mBEEF gives C2H6Br5SeTa (Cmc2_1, #36) (biaxially strained by -0.8% in the (100) plane) a hole effective mass (harmonic mean over directions) of 2.246 m0.

rVV10 gives MgNi5 (Cmmm, #65) a frequency of the lowest Γ-point optical mode (negative values denote imaginary frequencies) of 158.8 1/cm.

hybrid DFT (HSE06) predicts that CdPd2Zn (Fm-3m, #225) (remark: without LO-TO splitting) has an ω_max(Γ) of 176 1/cm.

hybrid DFT (HSE06) predicts that BCCo2Rh2Y4 (I4/mmm, #139) (-1.5% [001] uniaxial strain, lateral dimensions fixed) (remark: doubtful) has an E_strain of 3.880 meV per atom and a σ_uniaxial (tensile > 0) of -4.748 GPa.

BEEF-vdW predicts that TaCoP (Pnma) (remark: doubtful: it includes the strain energy of another functional's geometry) has a formation energy of -0.79 eV atom⁻¹.

AM05 gives Al6AsP2Sb3 (P3m1, #156) (remark: doubtful: it includes the strain energy of another functional's geometry) a formation energy of -0.21 eV atom⁻¹.

HSE06+D3 predicts that OsO4 (C2/c) (at 1.5 GPa) has an a-axis lattice constant of 9.215 Å, a cell length b of 4.407 Å, a lattice parameter c of 8.461 Å, a crystallographic density Dx of 5.498 g/cm^3, a mean nearest-neighbour (NN) spacing of 1.700 Å and a ⟨dNN⟩ (Os site, 4-fold coordination) of 1.700 Å. When OsO4 (monoclinic, C2/c) at ambient pressure is measured, the density is 4.906 g/cm³ (295 K).

hybrid DFT (HSE06) gives La2Ni2SnSiAs2 (P4mm) (+1% biaxial strain in the (001) plane) a volume of 21.8 Å³/atom.

HSE06@PBE predicts that Li2CN2 (lithium cyanamide) (I4/mmm, #139) (biaxially strained by -1% in the (001) plane) has a theoretical direct band gap of 4.868 eV.

DFT-LDA predicts that C14H12O8S4 (P-1) (+2.4% uniaxial strain along [100]) has a hole effective mass (harmonic mean over directions) of 2.267 m0.

DFT (PBEsol) gives La3RhTe2 (I4/mmm, #139) a frequency of the lowest Γ-point optical mode (negative values denote imaginary frequencies) of 43.65 1/cm.

DFT (r2SCAN) predicts that Hf2NbO8Ti (Cm, #8) (ε_[001] = -1.2%, uniaxial) has an a-axis lattice constant of 10.90 Å, a cell length b of 3.943 Å, a lattice parameter c of 7.782 Å, a crystallographic density Dx of 6.636 g/cm^3, a mean nearest-neighbour (NN) spacing of 2.000 Å and a shortest Nb–neighbor distance in the first coordination shell of 1.971 Å.

DFT (PBEsol) predicts that Mn2PbSeTe2 (P3m1, #156) (remark: not the ground state) has a volume of 31.6 Å³/atom.

DFT (r2SCAN) predicts that CuNpOSb (P4/nmm, #129) (shear strain of +5.4% between the [110] and [001] directions) has a magnetic moment per atom of 0.83 Bohr magnetons per atom.

DFT (PBEsol) gives InBi (indium bismuthide) (P4/nmm, #129) (ε_[110] = +1%, uniaxial) an E_strain of 0.473 meV per atom and a σ_uniaxial (tensile > 0) of 0.512 GPa.

DFT (PBEsol) predicts that Ag4Cd2SSeSi2Te6 (P1, #1) has an a-axis lattice constant of 7.451 Å, a cell length b of 7.451 Å, a lattice parameter c of 8.649 Å, a crystallographic density Dx of 5.780 g/cm^3 and a mean nearest-neighbour (NN) spacing of 2.485 Å.

MACE-MPA-0 (machine-learned potential) predicts that GdSc2ZnN (P4/mmm) has a VRH shear modulus G of 56.29 GPa, an E_Hill of 141.5 GPa, a single-crystal elastic constant C11 of 164.6 GPa, a single-crystal elastic constant C12 of 79.32 GPa, a single-crystal elastic constant C13 of 51.32 GPa and a single-crystal elastic constant C33 of 180.2 GPa.

SG4 predicts that In5BAlP7 (R3m) has a N(E) within ~0.4 eV of EF of 0.052 states/eV per atom.

HSE06+D3(BJ) gives Co2Te (Cmcm, #63) a theoretical band gap Eg of 0.00 eV.

DFT-LDA predicts that Sn4Ge10SiC (P1) (remark: doubtful: it includes the strain energy of another functional's geometry) has a formation energy of 0.18 eV atom⁻¹.

r²SCAN+D3(BJ) gives SSe3Te2Zr3 (P3m1, #156) (biaxially strained by -1.2% in the (0001) plane) a theoretical band gap Eg of 0.00 eV.

vdW-DF2 gives TaHfW2 (Fm-3m) a N(E) within ~0.2 eV of EF of 1.241 states/eV per atom, an average Fermi velocity of 5.284 10⁵ m/s, a VRH shear modulus G of 59.60 GPa, an E_Hill of 161.9 GPa, a single-crystal elastic constant C11 of 263.2 GPa and a single-crystal elastic constant C12 of 154.6 GPa.

r²SCAN+D3(BJ) gives Hf2ReS3Se3 (Cm) (+1% biaxial strain in the (001) plane, other dimensions held) a mean nearest-neighbour (NN) spacing of 2.517 Å, a shortest S–neighbor distance in the first coordination shell of 2.430 Å and a longest S–neighbour distance in the first coordination sphere of 2.606 Å.

DFT (PBEsol) predicts that DyPbPt (F-43m, #216) (remark: not the ground state) has a magnetic moment per atom of 1.65 Bohr magnetons per atom.

DFT-LDA predicts that SiTi3 (Fm-3m, #225) (remark: doubtful) has a formation energy of -0.38 eV atom⁻¹.

PBEsol+DMFT gives Hg3Ni6TaV2 (Cmmm, #65) a theoretical band gap Eg of 0.00 eV.

DFT (PBEsol) predicts that CrNb5W4 (P4/mmm, #123) has a N(E) within ~0.2 eV of EF of 0.717 states/eV per atom.

WC gives AuLa (Pm-3m, #221) (remark: doubtful: it includes the strain energy of another functional's geometry) a structural energy difference relative to the Pnma form of 57.02 meV per atom.

PET-OMat-S (machine-learned potential) gives Zr4RhFe (I422) a single-crystal elastic constant C44 of 17.98 GPa, a VRH Poisson's ratio of 0.431, a longitudinal sound speed in the polycrystalline material of 4.285 km/s, an aggregate shear-wave velocity VS of 1.492 km/s and a θD from the mean sound velocity of 187.8 K.

DFT (r2SCAN) predicts that Ga4AlAs5 (I-4) (+1.5% biaxial strain in the (001) plane) has a frequency of the lowest Γ-point optical mode (negative values denote imaginary frequencies) of 96.38 1/cm.

SCAN+rVV10 predicts that AlB4N3As2 (R3m) has a N(E) within ~0.2 eV of EF of 0.066 states/eV per atom.

DFT (PBEsol) gives L12 trinickel silicide a volume of 10.4 Å³/atom.